Calculated properties

1. tantalum tungsten nitride TaWN$_{2}$ (No. 156): DFT-PBEsol electronic density of states near the Fermi level (within about 0.2 eV) 0.784 states/eV per atom
2. vanadium tungsten silicide VW$_{2}$Si$_{6}$ (No. 71), (001) face, 9.5 Å thick film: DFT-PBEsol electronic density of states near the Fermi level (within about 0.2 eV) 0.531 states/eV per atom
3. tungsten manganese arsenide WMnAs (No. 129): DFT-PBE electronic density of states near the Fermi level (within about 0.2 eV) 0.986 states/eV per atom, G$_{H}$ 37.54 GPa, Young's modulus E in the Hill approximation 106.2 GPa, elastic stiffness coefficient c$_{11}$ 210.7 GPa, elastic stiffness coefficient c$_{12}$ 199.2 GPa, elastic stiffness coefficient c$_{13}$ 171.7 GPa
4. Cu3Sn (P63/mmc), (0001) surface, 8.4 Å film: revPBE+D3(BJ) electronic density of states near the Fermi level (within about 0.2 eV) 0.275 states/eV per atom
5. WC-type NbN: AM05 electronic density of states near the Fermi level (within about 0.2 eV) 0.120 states/eV per atom
6. nickel tin antimonide Ni$_{3}$Sn$_{2}$Sb$_{2}$ (No. 12), (001) face, 10.1 Å thick film: DFT (LDA) electronic density of states near the Fermi level (within about 0.2 eV) 0.536 states/eV per atom
7. L11 NiCu, (11$\bar{2}$0) face, 7.4 Å thick film: DFT-PBEsol electronic density of states near the Fermi level (within about 0.2 eV) 1.207 states/eV per atom
8. Fe (No. 225), (001) face, 15.3 Å thick film: DFT-r2SCAN (remark: doubtful) electronic density of states near the Fermi level (within about 0.2 eV) 1.786 states/eV per atom